Pt2Si3 in P63/mmc, Pb substituting for Pt, 1 in 12 by LDA → density of states within about 0.4 eV of the Fermi level 0.306 states/eV per atom
Mg₃WPt₁₂ in P4/mmm, No. 123, neutral V_Pt center (site 2 of 5), periodic cell with 32 atoms by optB86b-vdW → density of states within about 0.4 eV of the Fermi level 0.703 states/eV per atom
HfZrTi3N5 in I4mm, C substituting for N (next to 1 Hf, 4 Ti and 1 Zr), 20% C by optB88-vdW → density of states within about 0.4 eV of the Fermi level 0.383 states/eV per atom
V₃W₃Mo in P1̄, No. 2, Fe_Mo center, on 1 of 4 sublattice sites by HSE06 → density of states within about 0.4 eV of the Fermi level 0.527 states/eV per atom
CeNi2 in Fd-3m by PBEsol → density of states within about 0.4 eV of the Fermi level 2.140 states/eV per atom
Sr₂IrAuIn₄ in Amm2, No. 38, neutral Au_Ir center, periodic cell with 32 atoms by r2SCAN → density of states within about 0.4 eV of the Fermi level 0.432 states/eV per atom
ScZrP2 in P4/mmm, As substituting for P (next to 2 Sc and 4 Zr), 1 in 16 by v2-sregTM → density of states within about 0.4 eV of the Fermi level 0.328 states/eV per atom
Ti₆CN in P3̄1c, No. 163, neutral N_C center, periodic cell with 48 atoms by optPBE-vdW (remark: doubtful: the average over energy may be far from the value at the Fermi level itself, and can even change the other way) → density of states within about 0.4 eV of the Fermi level 0.963 states/eV per atom